First-principles data

a free-standing (101) film of 8 cation layers cut from polar orthorhombic (Pca21) Hf0.5Zr0.5O2, polar axis c, Hf and Zr in alternate planes, with 1 × (3 O replaced by 2 N) on each face per 37 Å² cell, faces named by its polarization as cut
functional: HSE06 on r2SCAN+rVV10 geometries
remark: not checked against measurements; the film left that phase as it relaxed, and what it became depends on the search; the k-mesh can miss a band edge
ionization energy at the positive polar face: 5.89 eV
ionization potential (IP) of the negative polar face: 5.82 eV
χ (P⁺ surface): 1.21 eV
electron affinity (negative polarization face): 1.14 eV
calculated band gap (counting any surface states): 4.68 eV

free-standing (1̄11) slab of monoclinic (P21/c) ZrO₂ with 3 cation layers, double-sided H₂O adsorption, 4 per side per 44 Å² cell
functional: HSE06 on r2SCAN+rVV10 geometries
remark: not checked against measurements; some molecules are loosely bound and turn easily; sensitive to the arrangement of H; the k-mesh can miss a band edge
ionization potential (IP) at the face with the higher vacuum level: 6.38 eV
electron affinity Eea of the termination with the higher vacuum energy: 0.92 eV